gas-phase ion-pair formation e⁻ + NHtBu → NtBu⁺ (rearranged) + H⁻ + e⁻, parent molecule: tert-butylaminyl radical
functional: CCSD(T)//ωB97X-D3(BJ)
remark: not checked against measurements
thermochemical threshold energy at 0 K: 9.07 eV

IGZO (InGaZnO$_{4}$) [P2/m, monoclinic], Ga and Zn ordered in rows, atom: In with 6 O at 2.17 to 2.23 Å
functional: r2SCAN ΔSCF
remark: such values missed their lab check
core-level In 3d binding-energy shift (relative to the mean over In's sites in the perfect crystal): -0.03 eV

amorphous HfO$_{2}$ with 6.7 OH/nm², reaction imidazole → N2C3H3* + H* (by N-H scission), supercell area of 1.19 nm²
functional: r2SCAN+rVV10
remark: one patch of a glass that a learned potential made
H-O distance at the transition state (a bond that the reaction forms): 1.20 Å
N-Hf distance at the transition state (a bond that the reaction forms): 2.41 Å
N-H distance at the transition state (a bond that the reaction breaks): 1.32 Å
lower bound on the transition state's imaginary frequency: 703 cm-1

amorphous Al$_{2}$O$_{3}$ with 7.2 F/nm², top Al atom (originally bonded to 2 O and 2 F) carrying 3 CH3 (the surface has 3 F fewer), cell area 1.11 nm²
functional: r2SCAN+rVV10
remark: a state may be metastable; one patch of a glass that a learned potential made; the surface is metastable, as it has a lower form
Bader charge of the Al atom: 2.43 e
total Bader charge of the ligands: -2.32 e
outward displacement of the Al atom: 0.83 Å
length of the Al atom's shortest bond to the surface: 1.86 Å
number of the Al atom's remaining bonds to the surface: 1

scandium trialuminide (Al$_{3}$Sc) [Pm-3m, cubic], freestanding 2.36 nm (111) film, [10-1] transport, 10 ML slab, 300 K
functional: PBEsol on rescaled r2SCAN geometries
remark: not checked against measurements
ballistic conductance per width: 12.1 G₀/nm
ballistic conductance per cross-sectional area: 0.400 ×10¹⁵ S/m²
ratio to the bulk's ballistic conductance per area: 0.693
ratio to the bulk's conductivity (at the same constant relaxation time): 0.419

a-In–Ga–Zn–O with cation ratio In:Ga:Zn = 1:2:1, O atom (bonded to 1 In and 2 Ga; 2.78 Å from the defect) at an O vacancy holding one H (charge -1; as H on metal; the missing O was bonded to 1 In, 2 Ga and 1 Zn; nearest metals Zn at 1.8 Å, In at 2.2 Å, Ga at 2.4 Å, Ga at 3.1 Å and Zn at 3.4 Å)
functional: HSE06 on r2SCAN geometries
remark: such values missed their lab check; a learned potential made the glass; it may ionize in a larger cell; metals trap two of the electrons, and in HSE06 such forms are almost never as stable as charge +1
quadrupole coupling C_Q of ¹⁷O: 5.70 MHz

beta-silicon carbide, Vac$_{\mathrm{Si}}$, 3C polytype, charge +1, spin 1/2, about C2v symmetry, nucleus: Si with 4 C at 1.85 to 1.90 Å, 1.85 Å from the atom with the most spin, mean of 6 alike
functional: HSE06
remark: a lower, rearranged state exists; the state is in doubt; may be spin-contaminated
net spin on the atom (in its Voronoi cell): 0.009 electrons
net s spin on the atom (in its PAW sphere): -0.003 electrons
net p spin on the atom (in its PAW sphere): -0.007 electrons
net d spin on the atom (in its PAW sphere): 0.010 electrons

clean (111) surface of iridium, C atom (in C4H10NSi; bonded to 3 H and C; one of 2 alike) of reacted SiH3(NEt2) (split into C4H10NSi (on Ir) and 3 × H (on Ir)), areal coverage of 0.98 per square nanometer
functional: r2SCAN ΔSCF on r2SCAN+rVV10 geometries
remark: not checked against measurements; other products may be lower; the hole is probably overscreened in this small cell; a charge-transfer final state, so the main line may lie higher
core-level C 1s binding-energy shift (relative to C bonded to 3 H and C in gaseous SiH3(NEt2), after adding the adsorbate-free surface's work function): -0.34 eV
final-state (screening) part of the C 1s shift (relative to C bonded to 3 H and C in gaseous SiH3(NEt2), after adding the adsorbate-free surface's work function): -1.47 eV

low quartz (silica), N$_{\mathrm{O}}$–F$_{\mathrm{i}}$ center, lowest formation energy configuration for each q
functional: r2SCAN
remark: not checked against measurements
transition level above valence band (+1/0): 0.91 eV
pressure coefficient of the transition level's height above the valence band (+1/0): 23 meV/GPa
pressure coefficient of the transition level's depth below the conduction band (+1/0): 70 meV/GPa

amorphous In$_{2}$O$_{3}$ with one O atom replaced by N, at the position of a host O atom formerly bound to In (2.09 Å), In (2.14 Å) and In (2.17 Å)
functional: r2SCAN
remark: a learned potential made the glass; not checked against measurements, and a related check on crystals missed; the RPA puts such levels lower in energy; one site in one model
transition level below conduction band (+1/-1): -0.25 eV

anatase TiO2 with 1 Y for Ti and 1 Cl for O in 8 formula units, lowest arrangement found, stress-free, space group Cm, the ideal anatase cell's axes a ≤ b
functional: PBEsol on r2SCAN+rVV10 geometries
remark: not checked against measurements; functionals give different space groups
mean Born effective charge of Ti along a: 5.83 e
mean Born effective charge of Ti along b: 5.85 e
mean Born effective charge of Ti along c: 5.52 e
mean Born effective charge of Y along a: 3.75 e
mean Born effective charge of Y along b: 4.46 e
mean Born effective charge of Y along c: 4.28 e

Si(110) with top-site H termination (one H per top Si atom) and 7.2 Cl per nm² substituted for H, removal of one surface atom as SiCl(g), cell area 1.25 nm²
functional: rev-vdW-DF2//r2SCAN+rVV10
remark: not checked against measurements; an upper bound
removal energy (at the easiest site found, with any ligands taken from the surface): 4.70 eV

nickel monoaluminide (NiAl) [Pm-3m, cubic], Cu$_{\mathrm{Ni}}$
functional: r2SCAN
Bader charge of Cu: -1.45 e
magnetic moment of Cu: 0.0 μB
relaxation volume: 2.0 Å³
shortest Cu-Al distance: 2.51 Å
shortest Cu-Ni distance: 2.86 Å

monoclinic zirconium dioxide [P2$_{1}$/c, monoclinic], F$_{\mathrm{O}}$, charge 0, spin 1/2, on the O site with 3 Zr at a mean 2.09 Å, about C1 symmetry, nucleus: Zr with 7 O at 2.06 to 2.25 Å, 3.41 Å from the atom with the most spin
functional: HSE06
remark: not checked against measurements
quadrupole coupling eQVzz/h of ⁹¹Zr: -26.0 MHz
field-gradient asymmetry η: 0.66

AlN(10-10) with one NH$_{2}$ on each surface Al atom and one H on each surface N atom, Al atom (in C4H10Al; bonded to 2 C, and to 2 N of the surface) of the adsorbed product of the step N-H* + AlEt3 → N-AlEt2* + C2H6, areal coverage of 1.08 per square nanometer
functional: r2SCAN ΔSCF on r2SCAN+rVV10 geometries
remark: not checked against measurements; the product may have lower forms
core-level Al 2p3/2 binding-energy shift (relative to Al bonded to 3 C in gaseous AlEt3): -1.82 eV
initial-state part of the Al 2p3/2 shift (relative to Al bonded to 3 C in gaseous AlEt3): -0.45 eV
final-state (screening) part of the Al 2p3/2 shift (relative to Al bonded to 3 C in gaseous AlEt3): -1.37 eV

amorphous In-Ga-Zn oxide (In:Ga:Zn = 1:3:2), O atom (bonded to 1 In, 1 Ga and 2 Zn at 1.84 to 2.14 Å), defect-free, quenched sample 2
functional: HSE06 on r2SCAN geometries
remark: such values missed their lab check; a learned potential made the glass
quadrupole coupling C_Q of ¹⁷O: 3.07 MHz

gas-phase ion-pair formation e⁻ + SnMe3(iPr) → SnMe2(iPr)⁺ + CH3⁻ + e⁻
functional: B2GP-PLYP-D3(BJ)//ωB97X-D3(BJ)
remark: not checked against measurements
thermochemical threshold energy at 0 K: 9.14 eV

atomic H adsorbed on Al-terminated θ-CuAl2(001) precovered with 10.9 O per nm², A = 1.46 nm²
functional: RPBE//rev-vdW-DF2
remark: the same calculation in rev-vdW-DF2 missed its lab check on clean surfaces; the surface itself rearranges; the layer has a lower arrangement that the search missed; may include a further rebuilding of the surface
formation energy (against H2(g)): -0.14 eV
change in adsorption energy from the clean surface (positive if weaker): -0.11 eV

B1 lutetium monotelluride, r2SCAN-relaxed structure
functional: r2SCAN + Boltzmann transport with a constant mean free path
remark: not checked against measurements; without dispersion, so weakly bound layers or chains may lie too far apart; the lattice has imaginary phonons at 295 K in one or more functionals
transverse orbital magnetoresistance Δρ/ρ (averaged over three axes, with field times mean free path at 100 T nm): 0.81 %
transverse orbital magnetoresistance Δρ/ρ (averaged over three axes, with field times mean free path at 1000 T nm): 14 %
longitudinal orbital magnetoresistance Δρ/ρ (averaged over three axes, with field times mean free path at 100 T nm): 0.46 %
longitudinal orbital magnetoresistance Δρ/ρ (averaged over three axes, with field times mean free path at 1000 T nm): 3.2 %

defective WZ Zn$_{0.67}$Mg$_{0.33}$O with an uncompensated vacancy fraction of 6.25% on the O sublattice, fully relaxed, single Zn$_{32}$Mg$_{16}$O$_{45}$ SQS
functional: PBEsol
remark: not checked against measurements
electromechanical coupling kt²: 10.3 %

gaseous TiF(OH)3, name: fluorotrihydroxotitanium
functional: ωB97M-V without VV10//ωB97X-D3(BJ)
dipole moment: 3.46 D

reaction TiCpCl2* → TiCpCl* + Cl* on Si-terminated C54-TiSi2(111)
functional: harmonic transition-state theory on r2SCAN+rVV10//rev-vdW-DF2
remark: the same calculation in rev-vdW-DF2 missed its lab check on barriers
log10 of the forward rate constant in s⁻¹ (200 °C): 9.3
log10 of the forward rate constant in s⁻¹ (300 °C): 9.9
log10 of the forward rate constant in s⁻¹ (400 °C): 10.2
log10 of the backward rate constant in s⁻¹ (300 °C, per site at unit coverages): 9.8

isolated neutral S–Pd atom pair, lowest-lying state found, unrestricted orbitals
functional: scalar-relativistic r2SCAN
net number of unpaired spins (0.25 Å apart): 2
net number of unpaired spins (0.35 Å apart): 0.00
net number of unpaired spins (0.4 Å apart): 0.00
net number of unpaired spins (0.45 Å apart): 0.00
net number of unpaired spins (0.5 Å apart): 0.00
net number of unpaired spins (0.6 Å apart): 0.00

the aqueous equilibrium [Sn(H2O)5]²⁺ + NO3⁻ ⇌ [Sn(NO3)(H2O)3]⁺ + 2 H2O, ligand, in any protonation state: nitrate
functional: ωB97M-V/SMD//B3LYP-D4 with 12 explicit outer waters
remark: this method missed its lab check; the method's mean absolute error on like measurements is 1.8 log units
log10 of the binding constant at 25 °C: -1.2
standard Gibbs energy of reaction at 25 °C: 7.0 kJ/mol